At the rev-vdW-DF2 level, Si3H8 adsorbed on Si-terminated tetragonal MoSi2(112) precovered with 4.0 N(CH3)2 per nm² (1.24 nm² cell) (remark: this method missed its lab check on clean surfaces) shows an adsorbate binding energy (negative = attractive) of -0.44 eV and a coverage-induced change in adsorption energy from the clean surface (positive if weaker) of 0.10 eV.